Calculated properties

We ran r2SCAN shifted to the HSE06 gap on scheelite-type LuO4V and found that its zero-frequency electronic refractive index is 2.22, its high-frequency dielectric constant ε∞ is 4.92, its index of refraction n for 589 nm light is 2.29, its static electronic birefringence is 0.135, its birefringence at 589 nm is 0.151 and its constringence is 24.
When triclinic C10H12MnO4P (No. 2) is calculated with r2SCAN+rVV10 shifted to the HSE06 gap, the zero-frequency electronic refractive index is 1.82, the high-frequency dielectric constant ε∞ is 3.33, the index of refraction n for 589 nm light is 1.87, the static electronic birefringence is 0.047, the birefringence at 589 nm is 0.052 and the constringence is 27.
When C6H11Cd2Cl5N2O3 (P-1) is calculated with r2SCAN+rVV10 shifted to the HSE06 gap, the zero-frequency electronic refractive index is 1.71, the high-frequency dielectric constant ε∞ is 2.93, the index of refraction n for 589 nm light is 1.74, the static electronic birefringence is 0.088, the birefringence at 589 nm is 0.095 and the constringence is 41.
When YSbO2S (P21/m) is calculated with r2SCAN shifted to the HSE06 gap, the zero-frequency electronic refractive index is 2.39, the high-frequency dielectric constant ε∞ is 5.69, the index of refraction n for 589 nm light is 2.51, the static electronic birefringence is 0.173, the birefringence at 589 nm is 0.215 and the constringence is 14.
We ran r2SCAN shifted to the HSE06 gap on triclinic Al2B28Mg (No. 1) and found that its zero-frequency electronic refractive index is 2.97, its high-frequency dielectric constant ε∞ is 8.80, its index of refraction n for 589 nm light is 3.17, its static electronic birefringence is 0.027, its birefringence at 589 nm is 0.039 and its direct absorption onset at α = 1 μm⁻¹ is 1.86 eV.
When trigonal As2Cl9Rb3 (No. 164) is calculated with r2SCAN+rVV10 shifted to the HSE06 gap, the zero-frequency electronic refractive index is 2.04, the high-frequency dielectric constant ε∞ is 4.17, the index of refraction n for 589 nm light is 2.17, the static electronic birefringence is 0.006, the birefringence at 589 nm is 0.008 and the constringence is 9.6.
We ran r2SCAN shifted to the HSE06 gap on monoclinic BiO9Sb3 (No. 11) and found that its zero-frequency electronic refractive index is 2.07, its high-frequency dielectric constant ε∞ is 4.29, its index of refraction n for 589 nm light is 2.13, its static electronic birefringence is 0.087, its birefringence at 589 nm is 0.094 and its constringence is 26.
When NiCoCl4 (P2/m) is calculated with r2SCAN+U+rVV10 shifted to the HSE06 gap, the zero-frequency electronic refractive index is 1.90, the high-frequency dielectric constant ε∞ is 3.61, the index of refraction n for 589 nm light is 1.94, the static electronic birefringence is 0.068, the birefringence at 589 nm is 0.076 and the constringence is 32.
We ran r2SCAN+U shifted to the HSE06 gap on triclinic FeLi4O12SbTe2 (No. 1) and found that its zero-frequency electronic refractive index is 1.99, its high-frequency dielectric constant ε∞ is 3.94, its index of refraction n for 589 nm light is 2.04, its static electronic birefringence is 0.020, its birefringence at 589 nm is 0.029 and its constringence is 23.
We ran r2SCAN shifted to the HSE06 gap on triclinic Ga2O14P4Sr (No. 2) and found that its zero-frequency electronic refractive index is 1.64, its high-frequency dielectric constant ε∞ is 2.70, its index of refraction n for 589 nm light is 1.66, its static electronic birefringence is 0.013, its birefringence at 589 nm is 0.014 and its constringence is 81.
We ran r2SCAN shifted to the HSE06 gap on monoclinic Ba2KO15P5 (No. 7) and found that its zero-frequency electronic refractive index is 1.59, its high-frequency dielectric constant ε∞ is 2.51, its index of refraction n for 589 nm light is 1.60, its static electronic birefringence is 0.008, its birefringence at 589 nm is 0.008 and its constringence is 79.
We ran r2SCAN+U+rVV10 shifted to the HSE06 gap on monoclinic Br4CaMn (No. 12) and found that its zero-frequency electronic refractive index is 1.86, its high-frequency dielectric constant ε∞ is 3.45, its index of refraction n for 589 nm light is 1.90, its static electronic birefringence is 0.038, its birefringence at 589 nm is 0.042 and its constringence is 32.
We ran r2SCAN+rVV10 shifted to the HSE06 gap on Tl2OsCl4F2 (C2/m) and found that its zero-frequency electronic refractive index is 2.07, its high-frequency dielectric constant ε∞ is 4.30, its index of refraction n for 589 nm light is 2.25, its static electronic birefringence is 0.175, its birefringence at 589 nm is 0.385 and its direct absorption onset at α = 1 μm⁻¹ is 2.13 eV.
We ran r2SCAN+rVV10 shifted to the HSE06 gap on monoclinic HfRb2Se6Y2 (No. 12) and found that its zero-frequency electronic refractive index is 2.33, its high-frequency dielectric constant ε∞ is 5.43, its index of refraction n for 589 nm light is 2.52, its static electronic birefringence is 0.178, its birefringence at 589 nm is 0.268 and its direct absorption onset at α = 1 μm⁻¹ is 3.23 eV.
When tetragonal BaPd2S3 (No. 92) is calculated with r2SCAN shifted to the HSE06 gap, the zero-frequency electronic refractive index is 2.74, the high-frequency dielectric constant ε∞ is 7.48, the index of refraction n for 589 nm light is 3.16, the static electronic birefringence is 0.397, the birefringence at 589 nm is 0.745 and the direct absorption onset at α = 1 μm⁻¹ is 2.26 eV.
We ran r2SCAN+rVV10 shifted to the HSE06 gap on NaLiNpBr6 (P-31c) and found that its zero-frequency electronic refractive index is 1.87, its high-frequency dielectric constant ε∞ is 3.49, its index of refraction n for 589 nm light is 1.92, its static electronic birefringence is 0.017, its birefringence at 589 nm is 0.020 and its constringence is 20.
We ran r2SCAN+rVV10 shifted to the HSE06 gap on monoclinic C6H17BClN (No. 4) and found that its zero-frequency electronic refractive index is 1.61, its high-frequency dielectric constant ε∞ is 2.59, its index of refraction n for 589 nm light is 1.62, its static electronic birefringence is 0.037, its birefringence at 589 nm is 0.039 and its constringence is 68.
When (C6H10N2)(ClO4)2 (P-1) is calculated with r2SCAN+rVV10 shifted to the HSE06 gap, the zero-frequency electronic refractive index is 1.68, the high-frequency dielectric constant ε∞ is 2.83, the index of refraction n for 589 nm light is 1.71, the static electronic birefringence is 0.173, the birefringence at 589 nm is 0.192 and the constringence is 39.
When tetragonal Cu2F8LaRb (No. 97) is calculated with r2SCAN shifted to the HSE06 gap, the zero-frequency electronic refractive index is 1.48, the high-frequency dielectric constant ε∞ is 2.20, the index of refraction n for 589 nm light is 1.49, the static electronic birefringence is 0.018, the birefringence at 589 nm is 0.019 and the constringence is 79.
We ran r2SCAN shifted to the HSE06 gap on monoclinic CdLaO3Rb (No. 11) and found that its zero-frequency electronic refractive index is 1.87, its high-frequency dielectric constant ε∞ is 3.51, its index of refraction n for 589 nm light is 1.92, its static electronic birefringence is 0.159, its birefringence at 589 nm is 0.179 and its constringence is 25.
When monoclinic BiF7Ge (No. 4) is calculated with r2SCAN shifted to the HSE06 gap, the zero-frequency electronic refractive index is 1.59, the high-frequency dielectric constant ε∞ is 2.51, the index of refraction n for 589 nm light is 1.60, the static electronic birefringence is 0.017, the birefringence at 589 nm is 0.018 and the constringence is 50.
When triclinic O8RhRuSr2 (No. 1) is calculated with r2SCAN shifted to the HSE06 gap, the zero-frequency electronic refractive index is 2.83, the high-frequency dielectric constant ε∞ is 8.03, the index of refraction n for 589 nm light is 3.03, the static electronic birefringence is 1.123, the birefringence at 589 nm is 1.207 and the direct absorption onset at α = 1 μm⁻¹ is 1.49 eV.
We ran r2SCAN shifted to the HSE06 gap on trigonal As2K2O8Sn (No. 147) and found that its zero-frequency electronic refractive index is 1.64, its high-frequency dielectric constant ε∞ is 2.68, its index of refraction n for 589 nm light is 1.66, its static electronic birefringence is 0.003, its birefringence at 589 nm is 0.004 and its constringence is 48.
When CuBeAsO4 (I-4) is calculated with r2SCAN shifted to the HSE06 gap, the zero-frequency electronic refractive index is 1.84, the high-frequency dielectric constant ε∞ is 3.39, the index of refraction n for 589 nm light is 1.90, the static electronic birefringence is 0.077, the birefringence at 589 nm is 0.098 and the direct absorption onset at α = 1 μm⁻¹ is 2.85 eV.
When triclinic AsNa3Ni3O8 (No. 2) is calculated with r2SCAN+U shifted to the HSE06 gap, the zero-frequency electronic refractive index is 2.21, the high-frequency dielectric constant ε∞ is 4.86, the index of refraction n for 589 nm light is 2.73, the static electronic birefringence is 0.498, the birefringence at 589 nm is 1.425 and the direct absorption onset at α = 1 μm⁻¹ is 1.76 eV.
We ran r2SCAN+rVV10 shifted to the HSE06 gap on monoclinic PSe3Te (No. 14) and found that its zero-frequency electronic refractive index is 3.01, its high-frequency dielectric constant ε∞ is 9.08, its index of refraction n for 589 nm light is 3.60, its static electronic birefringence is 0.069, its birefringence at 589 nm is 0.243 and its direct absorption onset at α = 1 μm⁻¹ is 1.66 eV.
When monoclinic MgPdCm2O6 (No. 14) is calculated with r2SCAN shifted to the HSE06 gap, the zero-frequency electronic refractive index is 2.36, the high-frequency dielectric constant ε∞ is 5.55, the index of refraction n for 589 nm light is 2.47, the static electronic birefringence is 0.036, the birefringence at 589 nm is 0.041 and the constringence is 14.
We ran r2SCAN shifted to the HSE06 gap with spin–orbit coupling on rhombohedral B2H8RbTl (No. 166) and found that its zero-frequency electronic refractive index is 1.70, its high-frequency dielectric constant ε∞ is 2.90, its index of refraction n for 589 nm light is 1.74, its static electronic birefringence is 0.010, its birefringence at 589 nm is 0.011 and its constringence is 29.
We ran r2SCAN+rVV10 shifted to the HSE06 gap on trigonal BaBiCl6Li (No. 149) and found that its zero-frequency electronic refractive index is 1.85, its high-frequency dielectric constant ε∞ is 3.44, its index of refraction n for 589 nm light is 1.90, its static electronic birefringence is 0.020, its birefringence at 589 nm is 0.023 and its constringence is 24.
When orthorhombic F5ScSr (No. 71) is calculated with r2SCAN shifted to the HSE06 gap, the zero-frequency electronic refractive index is 1.41, the high-frequency dielectric constant ε∞ is 1.98, the index of refraction n for 589 nm light is 1.41, the static electronic birefringence is 0.025, the birefringence at 589 nm is 0.027 and the constringence is 88.
When cubic As4Hf3Pt3 (No. 220) is calculated with r2SCAN shifted to the HSE06 gap, the zero-frequency electronic refractive index is 4.45, the high-frequency dielectric constant ε∞ is 19.8, the index of refraction n for 589 nm light is 6.57, the direct absorption onset at α = 1 μm⁻¹ is 1.86 eV, the calculated energy difference ΔE (absorption onset minus band gap) is 0.21 eV and the direct absorption onset at α = 10 μm⁻¹ is 1.89 eV.
We ran r2SCAN shifted to the HSE06 gap on orthorhombic P14SnZn (No. 62) and found that its zero-frequency electronic refractive index is 3.16, its high-frequency dielectric constant ε∞ is 9.98, its index of refraction n for 589 nm light is 3.70, its static electronic birefringence is 0.313, its birefringence at 589 nm is 0.498 and its direct absorption onset at α = 1 μm⁻¹ is 2.10 eV.